KSbTe (P2₁/m) / r2SCAN with spin-orbit coupling / signed inversion gap at the r2SCAN level (positive if normal, negative if inverted) 0.00 eV
CsSi₃BP₄ (P2₁/m) / r2SCAN with spin-orbit coupling / signed inversion gap at the r2SCAN level (positive if normal, negative if inverted) 2.00 eV